Crystal & Space group & Theory & Formation enthalpy [eV/atom] & lab value \\
\hline
K2CdN12 & C2, no. 5 & r2SCAN meta-GGA & 0.11 & - \\
WCrSrBaO6 & F-43m, no. 216 & r2SCAN meta-GGA & -2.79 & - \\
NaPO3 & P31, no. 144 & HSE06 hybrid DFT & -2.27 & (NaPO3)3 (Pnma): formation enthalpy -878.6 kcal/mol (298 K) \\
CsK2Zn3As3 & P63/mcm & r2SCAN+rVV10 & -0.56 & - \\